DFT results

We ran r²SCAN on Ar at the (10-12)[1-210] symmetric tilt grain boundary in hcp Ru (substituting for Ru 1.3 Å from the boundary plane, one solute atom per 0.69 nm²) (remark: this method missed its lab check) and found that its segregation energy relative to a substitutional site in bulk Ru (negative = favorable segregation) is -0.79 eV.

We ran r²SCAN on Ag at the coincidence interface of Ru(0001) with N-terminated WC-type TaN(0001) (substituting on the most open Ru site, one solute atom per 1.01 nm², matched at 16:13 surface cells, rotated by 13.9°, TaN strained by 2.2% and 2.2%) (remark: not checked against measurements; an idealized interface, with no sites tried inside the TaN) and found that its segregation energy relative to a substitutional site in bulk Ru (negative = favorable segregation) is -0.10 eV.

When Zn-doped Ru(0001)/bilayer graphene coincidence interface (substituting on the most open Ru site, one solute atom per 0.82 nm², matched at 13:16 surface cells, rotated by 13.9°, graphene strained by -1% and -1%) is calculated with r2SCAN+rVV10 (remark: not checked against measurements; an idealized interface, with no sites tried inside the graphene), the segregation energy relative to a substitutional site in bulk Ru (negative = favorable segregation) is -1.23 eV.